DFT results

1. monoclinic Cd2CaCs2O4 (C2/m, #12), neutral Cd self-interstitial (Cd_i), 27 atoms/cell: HSE06 hybrid DFT theoretical widest gap near the Fermi level 2.188 eV, theoretical gap between filled and empty levels 2.188 eV
2. rutile SnO2: PBEsol+D3 theoretical widest gap near the Fermi level 0.852 eV, theoretical gap between filled and empty levels 0.852 eV [experiment: band gap = 3.6 eV (n-type)]
3. tetragonal Pb5SSe3Te (I4mm, #107), neutral missing Pb atom (v_Pb) (next to 1 S and 5 Se), 30 atoms/cell: HSE06 hybrid DFT theoretical widest gap near the Fermi level 0.982 eV, theoretical gap between filled and empty levels 0.000 eV
4. rhombohedral ScY3O6 (R-3, #148), Bi-on-Y substitution (Bi_Y), site fraction 1/12: HISS theoretical widest gap near the Fermi level 5.568 eV, theoretical gap between filled and empty levels 5.568 eV
5. orthorhombic Ga2InP3 (Pmn21, #31), C-on-P substitution (C_P) (next to 1 Ga and 3 In), site fraction 1/12: r2SCAN meta-GGA theoretical widest gap near the Fermi level 1.405 eV, theoretical gap between filled and empty levels 0.000 eV
6. rhombohedral NbBa3NaO6 (R-3c, #167), neutral missing Nb atom (v_Nb), 44 atoms/cell: DD-RSH-CAM (remark: doubtful) theoretical widest gap near the Fermi level 2.293 eV
7. orthorhombic BeSiN2, B-on-Si substitution (B_Si), site fraction 1/16: HSE06 hybrid DFT theoretical widest gap near the Fermi level 6.334 eV, theoretical gap between filled and empty levels 0.000 eV
8. orthorhombic Al2Ga2PAs3 (Amm2, #38), In-on-Al substitution (In_Al) (next to 2 As and 2 P), site fraction 1/8: HSE06 hybrid DFT theoretical widest gap near the Fermi level 1.917 eV, theoretical gap between filled and empty levels 1.917 eV
9. CdZn2STe2 (Imm2): mBEEF theoretical widest gap near the Fermi level 1.256 eV, theoretical gap between filled and empty levels 1.256 eV
10. Li2PbSnS2Se2 (C2): TASK theoretical widest gap near the Fermi level 2.825 eV, theoretical gap between filled and empty levels 2.825 eV
11. monoclinic Hf3GeO8 (P2/m, #10): DSH theoretical widest gap near the Fermi level 5.581 eV, theoretical gap between filled and empty levels 5.581 eV
12. monoclinic Ta4Zn2SO11 (Pm, #6): DD-r2SCANH theoretical widest gap near the Fermi level 3.989 eV, theoretical gap between filled and empty levels 3.989 eV